Calculated properties

ordered AgPdSb0.5As0.5 (space group P4mm) / DFT (PBEsol) / density of states within about 0.2 eV of the Fermi energy: 0.379 states/eV per atom
Au3PO4 (space group P-43m) / vdW-DF2 / density of states within about 0.2 eV of the Fermi energy: 0.280 states/eV per atom
Cu2Ni5Cr (space group I4/mmm) / PBEsol+SOC / density of states within about 0.2 eV of the Fermi energy: 1.177 states/eV per atom / maximum local spin moment: 1.396 μ_B / largest orbital moment magnitude on any atom: 0.012 μ_B
Mn5CuGe2 (space group Amm2), -3% uniaxial strain along [010], other dimensions held / DFT (PBEsol) / density of states within about 0.2 eV of the Fermi energy: 0.879 states/eV per atom / spin polarization around the Fermi energy: 31.82 % / maximum local spin moment: 1.843 μ_B / strain energy: 10.83 meV/atom / tension-positive uniaxial stress: -9.955 GPa